| Compound | Space group | Method | Calculated band gap [eV] |
|---|---|---|---|
| cubic HgSnBi2 | Pm-3m | HSE | 0.0 |